Calculated properties

harmonic transition-state theory on RPBE//rev-vdW-DF2 gives the reaction MoO2(acac)2* → MoO2(acac)* + acac* on Mo(110) precovered with 1.1 acac per nm² (1.75 nm² cell, acac: acetylacetonate) (remark: the barrier may be far too high, as the path may not begin at the reactant's lowest pose; the search may have missed a lower arrangement of the layer; may be too fast, as any rise to the separated fragments isn't counted) a log10 of the reaction probability per collision from the gas (300 °C, if the layer doesn't block it) of 0.0.